First-principles data

With vdW-DF-cx, we obtain for GaSc3N3As [P3m1, No. 156] an atomic volume of 16.1 Å³/atom. With MACE-MPA-0 (machine-learned potential), we obtain for Ga2BN3 [Imm2] (at 5 GPa) a wavenumber of the lowest-lying optical phonon at the Brillouin zone centre (negative if imaginary) of 156.4 cm⁻¹.